First-principles data

Formula  Case  Functional  Remark  log k (base 10, s⁻¹), 100 °C  log k (base 10, s⁻¹), 200 °C  log k (base 10, s⁻¹), 300 °C  log k (base 10, s⁻¹), 400 °C
α-cristobalite SiO2(101) with 4.9 single silanols per nm²  reaction O-Si(OEt)3* → O-SiH(OEt)2* + MeCH=O (β-hydride elimination; following O-H* + Si(OEt)4 → O-Si(OEt)3* + EtOH; the grafted Si is bonded to one O of the surface), 1.63 nm² cell  transition-state theory on ωB97M-V//r2SCAN+rVV10  not checked against measurements  -31.2  -21.9  -15.8  -11.5